Simulation summary

Compound & Case & Functional & Remark & O 1s XPS binding energy referred to the vacuum level of the surface before adsorption and calibrated to a single measured peak [eV] & Oxygen 1s core-electron binding energy shift (ΔCEBE) from the same level in the substrate [eV] \\
\hline
(101)-oriented α-cristobalite SiO$_{2}$ with a single-silanol surface concentration of 4.9 × 10¹⁴ cm⁻² & surface O atom (bonded to Si, and to Hf of the adsorbate; 0.3 Å below the adsorbate-free surface's top heavy atom) beside the adsorbed product of the step O-Hf(C5H5)(NMe2)2* + H → O-Hf(C5H5)(NMe2)* + HNMe2 (earlier: HfCp(NMe2)3 binds at O-H and loses NMe2 as HNMe2), surface concentration Γ = 0.61 nm⁻² & HSE06 ΔSCF on r2SCAN+rVV10 geometries & its lab check passed, but had no case like this; the product may have lower forms & 536.41 & -1.55 \\
HfO$_{2}$(-111) (monoclinic, clean surface) & surface O atom (bonded to H and 2 Hf; 0.1 Å above the adsorbate-free surface's top heavy atom) beside reacted acetic acid (split into C2H3O2 (on Hf) and H (on O)), surface concentration Γ = 0.76 nm⁻² & PBEsol ΔSCF on r2SCAN+rVV10 geometries & its lab check passed, but had no case like this; other products may be lower & 537.25 & 1.60 \\